Simulation summary

1. Ir7Nb5 (Pmm2), silver substitutional on iridium (Ag_Ir) (site 5 of 5), 1/14 substitution: HSE06 substitution energy E_sub 2.0 eV
2. (110) MnMoV2 surface (F-43m), film 10.4 angstroms in thickness: SevenNet-0 (machine-learned potential) surface energy per unit area 2.8 J m⁻²
3. Nb3ReSe8 (Cm), sheet, 1 layer: rVV10 VBM depth below vacuum 5.5 eV
4. Al5FeSc (P4/mmm), neutral aluminum vacancy (V_Al) (11-fold site), supercell of 28 atoms: r2SCAN average outward movement of the atoms coordinating the defect site -0.023 angstrom, max. displacement of host atoms 0.131 angstrom
5. AlAgSSe (I2_12_12_1), magnesium substitutional on aluminum (Mg_Al), 1/8 substitution: MACE-MPA-0 (machine-learned potential) substitution energy E_sub 0.0 eV
6. Ga4Ca3Si2 (C2/m): r2SCAN E_f -0.6 eV atom⁻¹
7. Bi4STe4Se (Cm): r²SCANh (remark: doubtful: it includes the strain energy of another functional's geometry) mixing energy relative to Bi4STe5 and Bi4SSe5 in the Cm structure -5.323 meV per atom
8. Co4FeGe, film, in (100) orientation,, around 15 Å in thickness, indices relative to the ordered structure's axes, outermost Co exchanged for Ir: PBEsol mean nearest-neighbour (NN) spacing 2.461 angstrom, separation of the outermost nuclei along the surface normal 13.85 angstrom, first-neighbor distance from a substitutional site to the film's host atoms 2.508 angstrom